crystal & symmetry & case & method & remark & result \\
\hline
a-In-Zn-O (cation ratio In:Zn = 1:2) & - & O atom (bonded to 2 In and 2 Zn; to 2 In and 1 Zn without the defect; 2.75 Å from the defect) at interstitial H (charge -1; as a hydroxyl; nearest metals Zn at 2.4 Å, Zn at 2.4 Å, Zn at 2.4 Å, Zn at 2.4 Å and In at 2.5 Å) & LAK on r2SCAN geometries & such values missed their lab check; a learned potential made the glass; it may ionize in a larger cell; metals trap two of the electrons, and in HSE06 such forms are almost never as stable as charge +1 & ¹⁷O quadrupolar coupling constant C_Q 2.24 MHz \\
amorphous 3:2:1 indium-gallium-zinc oxide & - & O atom (neighbours Ga at 1.83 Å (which has 4 O), Zn at 1.86 Å (4 O), In at 2.17 Å (6 O); 2.95 Å from the defect) at an O vacancy (charge 0; the missing O was bonded to 2 In and 1 Zn; nearest metals In at 1.6 Å, In at 2.3 Å, Ga at 2.8 Å, Zn at 2.9 Å and Ga at 3.4 Å), convolved with a 1 eV broadening function, energies calibrated on the observed peak of ZnO & LAK with a full core hole on r2SCAN geometries & such values missed their lab check; a learned potential made the glass & rising-edge energy at 0.25 Mb in the O K-edge absorption spectrum 532.12 eV; O K-edge XAS centroid (528–548 eV) 538.47 eV; location of the 1st of 4 maxima in the O K-edge absorption cross-section 534.6 eV; position of the 2nd of 4 oxygen K-edge absorption peaks 538.2 eV; oxygen K-edge NEXAFS peak position (3rd peak out of 4) 542.4 eV; location of the 4th of 4 maxima in the O K-edge absorption cross-section 546.0 eV \\
gas-phase ligand-exchange reaction GaF$_3$ + SnCl$_4$ → GaClF$_2$ + SnCl$_3$F & - & - & collision theory for hard spheres 5 Å across & not checked against measurements; no saddle was found, and the real rate may be far lower; one step's saddle wasn't found in DFT & upper bound on log10(k$_∞$/cm³ molecule⁻¹ s⁻¹) at 100 °C -9.6; upper bound on log10(k$_∞$/cm³ molecule⁻¹ s⁻¹) at 200 °C -9.6; upper bound on log10(k$_∞$/cm³ molecule⁻¹ s⁻¹) at 300 °C -9.5; upper bound on log10(k$_∞$/cm³ molecule⁻¹ s⁻¹) at 400 °C -9.5 \\
fluorinated m-ZrO$_2$($\bar{1}$11) with 18.0 F/nm² & - & reaction ZrCl* + F* + HCl(g) → ZrCl2* + HF(g) at a top Zr atom (originally bonded to 6 F; already out on the surface, 6.4 Å from its lattice site), rebuilt surface structure, A$_{cell}$ = 1.33 nm² & RPBE//r2SCAN+rVV10 & not checked against measurements; the surface has many rebuilt forms, and lower ones may exist; the surface is metastable, as it has a lower form & reaction energy of the ligand's uptake 0.33 eV \\
α-cristobalite SiO2(101) with 4.9 single silanols per nm² & - & reaction O-AlMeCl* + OH → O-AlCl(OH)* + Me (ligand's substitution by a radical; following O-H* + AlMe2Cl → O-AlMeCl* + CH4; the grafted Al is bonded to one O and one OH of the surface), 1.63 nm² cell & rev-vdW-DF2//r2SCAN+rVV10 & not checked against measurements; a barrierless path may exist; the saddle may be that of another motion; the surface has already gained unpaired spins & activation barrier relative to the adsorbed state 0.15 eV \\
diamond-cubic Ge & Fd-3m & Pt on Ge's site, at the measured lattice, charge -1, spin 1/2, about Cs symmetry, nucleus: Ge with 4 Ge at 2.45 Å, 6.2 Å from the atom with the most spin, mean of 2 alike & DD-PBE0 on HSE06 geometries & sensitive to the k-mesh & net unpaired spin inside the atomic Voronoi polyhedron 0.035 electrons \\
WOF$_4$(ads) on Si-terminated t-WSi$_2$(112) (H precoverage = 7.2 nm⁻²) & - & in-plane cell area 1.24 nm² & rev-vdW-DF2 & - & net Bader charge of the adsorbate -0.13 e; ΔWF on adsorption 0.50 eV; largest harmonic frequency of the adsorbed species 1022 1/cm \\
(0001) face of bare cobalt & - & ordered monolayer of the carboxylic acid C8H8O2 (R-COOH → RCOO* + ½ H2, R = benzyl) & BEEF-vdW on rev-vdW-DF2 geometries & not checked against measurements; a small difference, which magnifies errors & energy change per molecule added on taking the packing density from 3.17 to 3.81 per nm² (negative if energy is released) -1.0 eV; energy change per molecule added on taking the packing density from 3.81 to 4.76 per nm² (negative if energy is released) -0.3 eV \\
O vacancy with 2 N in place of 2 O beside it near the interface of SiO2 on the polar faces of GaN & - & 0.7 Å into amorphous SiO$_2$ from interface 1 (Ga face, (0001), of GaN) & r2SCAN meta-GGA & one site in one model; the defect moves or rebonds away from this site; includes a wider rearrangement of the stack; not checked against measurements & ΔE$_{pass}$ vs. N$_2$ and O$_2$ molecules, Fermi level at the GaN midgap (exothermic < 0) 7.18 eV \\
clean GaAs(111)A-(2×2) surface & - & reaction GaCl3(g) → GaCl2* + Cl* (dissociative adsorption; GaCl2 goes to the As atom and Cl to the Ga atom) at two bonded surface atoms (bare Ga and bare As), A = 1.66 nm² per surface cell & RPBE//r2SCAN+rVV10 & not checked against measurements & binding energy before reaction (negative if bound) -0.60 eV; reaction energy for the lowest-energy site found, from separated reactants to product 1.07 eV \\
clean GaN(10$\bar{1}$0) (ε$_∥$ = −1.5%) & - & reaction NH3(g) → NH2* + H* (dissociative adsorption; NH2 goes to the Ga atom and H to the N atom) at two bonded surface atoms (bare Ga and bare N), A = 1.28 nm² per surface cell & rev-vdW-DF2//r2SCAN+rVV10 & not checked against measurements; a state may be no true minimum & reaction energy ΔE, separated reactants → product -1.78 eV \\
amorphous 1:2:1 indium-gallium-zinc oxide & - & O atom (bonded to 2 In and 2 Ga; 3.90 Å from the defect) at interstitial H (charge +1; as a hydroxyl; nearest metals Zn at 2.4 Å, Ga at 2.4 Å, In at 2.6 Å, In at 2.6 Å and In at 2.7 Å) & LAK on r2SCAN geometries & such values missed their lab check; a learned potential made the glass & ¹⁷O quadrupolar coupling constant C_Q 4.25 MHz \\
NbN & P$\bar{6}$m2, #187 & Ag diffusing interstitially & r2SCAN meta-GGA & - & Q$_{Bader}$(Ag), lowest-energy state -0.25 e; magnetic moment of Ag in the lowest-energy state 0 Bohr magnetons; relaxation volume in the lowest-energy state 24.0 Å³; shortest Ag-N distance in the lowest-energy state 1.99 angstrom; shortest Ag-Nb distance in the lowest-energy state 2.43 angstrom \\
GaP (space group F-43m) doped with 3.9×10²⁰ cm⁻³ Zn occupying 1.56% of the Ga sublattice & - & periodically repeated neutral dopants, lattice constants fixed at the undoped r2SCAN values, no SOC & TASK on r2SCAN geometries & not checked against measurements & E$_V$ − E$_F$ 0.142 eV; energy difference between the conduction band edge and the Fermi level (E$_c$ − E$_F$) 2.477 eV \\
amorphous In-Ga oxide (In:Ga = 1:5) & - & In atom (bonded to 6 O; 3.89 Å from the defect) at an O vacancy (charge 0; the missing O was bonded to 1 In and 2 Ga; nearest metals Ga at 1.5 Å, Ga at 1.7 Å, In at 2.2 Å, Ga at 3.5 Å and Ga at 3.6 Å) & r2SCAN meta-GGA & not checked against measurements; a learned potential made the glass; with the core hole its sign may differ & In 1s binding energy shift without final-state effects, relative to the In average in the defect-free film -0.49 eV; In 1s binding energy shift in the initial-state approximation, relative to the same atom without the defect -0.05 eV \\
RuAl(110) with 1.0 Cl per square nanometre adsorbed on its terrace & - & etch step *RuCl2 + *Cl → RuCl3(g) (the Ru is an adatom, and takes Cl from the terrace), surface area of 1.00 nm² per cell & rev-vdW-DF2//r2SCAN+rVV10 & not checked against measurements; its electronic state is in doubt; r2SCAN+rVV10's magnetism here may be an artefact & energy barrier 0.74 eV; reverse activation barrier relative to an intermediate 0.16 eV \\
corundum (Al$_2$O$_3$) & - & H$_\text{i}$–Ga$_\text{Al}$ pair, net magnetization 1 μB (q = -2), 0 μB (q = -3), metastable geometry for q = -2 & HSE06 hybrid DFT & it has rearranged away from the named sites; the pair isn't bound at some charges; such energies were too low in their lab check & optical ionization energy (vertical) for electron detrapping from charge -3 2.73 eV; vertical emission energy for radiative hole capture at charge state -3 5.38 eV \\
N-doped tetragonal (P42/nmc) HfO$_2$ with N on 3.12% of anion sites and charge-compensating O vacancies on 1.56% of O sites & - & clamping: polar-phase (001) plane at -2% biaxial strain, orientation: lowest in energy for this phase, cell: Hf$_{32}$O$_{61}$N$_2$ & HSE06 on r2SCAN+rVV10 geometries & not checked against measurements; the tetragonal cell is distorted, and is tetragonal only on average & HOMO offset relative to the polar Pca2_1 film, with levels aligned at the anions 0.34 eV; E$_{CBM}$ − E$_{CBM}$(polar Pca21 film), aligned at the anions 0.65 eV \\
4H-SiC & P6$_3$mc, #186 & S$_\text{C}$–C$_\text{Si}$ pair, ground-state configuration in each charge state & HSE06 hybrid DFT & not checked against measurements & algebraically smallest eigenvalue of P$_{ij}$, the elastic dipole tensor, in the 0 charge state (positive if the crystal expands) -4.4 eV; intermediate eigenvalue of the elastic dipole tensor in charge state 0 (positive for lattice expansion) -3.5 eV; P$_1$ in the 0 charge state (elastic dipole principal values ordered P$_1$ ≥ P$_2$ ≥ P$_3$, positive for dilatation of the crystal) 13.9 eV \\
anatase TiO2 & I41/amd & F on O's site next to Mg on Ti's site, charge 0, spin 1/2, about C2v symmetry, nucleus: O with 3 Ti at 1.92 to 2.00 Å, 2.7 Å from the atom with the most spin, mean of 4 alike & HSE06 hybrid DFT & this charge is never the stable one & ¹⁷O isotropic hyperfine coupling constant -9.16 MHz; ¹⁷O anisotropic HFCC A$_{aniso}$ (A∥ = A$_{iso}$ + 2A_aniso) -6.25 MHz; C$_Q$(¹⁷O) -1.20 MHz; EFG asymmetry (V$_{xx}$ − V$_{yy}$)/V$_{zz}$ 0.75; net unpaired spin inside the atomic Voronoi polyhedron 0.035 electrons; s-projected spin magnetization within the atom's PAW sphere 0.001 electrons \\
HfSiO$_4$ & I4$_1$/amd, #141 & V$_\text{Hf}$–P$_\text{Si}$ pair, charge 0, spin 1/2, about C1 symmetry, nucleus: Hf with 8 O at 2.10 to 2.27 Å, 4.55 Å from the atom with the most spin & HSE06 hybrid DFT & this charge is never the stable one; the isotropic part lacks core polarization & A$_{iso}$(¹⁷⁷Hf) -1.41 MHz; ¹⁷⁷Hf anisotropic hyperfine parameter b (A∥ = a + 2b) -0.05 MHz \\
H interstitial in amorphous In-Ti-O (In:Ti = 5:1) & - & 155-atom cell, configuration 6 & HISS & a learned potential made the glass; the activation energy is too high, to judge by measurements on In-Ga-Zn oxides & percolation barrier for migration, referenced to the deepest site, charge +1 1.49 eV \\
rhombohedral TiBaO$_3$ & - & point defect Mn$_\text{Ba}$ & r2SCAN meta-GGA & - & unpaired electron number in the q = +4 state 1; unpaired electron number in the q = +1 state 4; local magnetic moment on the Mn atom in charge state +4, within its PAW sphere 1.26 Bohr magnetons; local magnetic moment on the Mn atom in charge state +1, within its PAW sphere 3.65 Bohr magnetons \\
clean (111) surface of palladium & - & surface Pd atom (bonded to 9 Pd, and to Ga of the adsorbate; level with the adsorbate-free surface's top heavy atom; one of 3 alike) beside reacted GaEt3 (split into C2H5Ga (on Pd) and 2 × C2H5 (on Pd)), areal coverage of 0.95 per square nanometer & r2SCAN ΔSCF on r2SCAN+rVV10 geometries & its lab check passed, but had no case like this; other products may be lower & BE(Pd 3d5/2) relative to the Fermi edge with single-line experimental calibration 335.43 eV; ΔBE(Pd 3d5/2) vs. the substrate peak 0.35 eV; initial-state part of BE(Pd 3d5/2) − BE(substrate Pd 3d5/2) -0.08 eV; final-state component of the Pd 3d5/2 CLS (referenced to the substrate line) 0.43 eV \\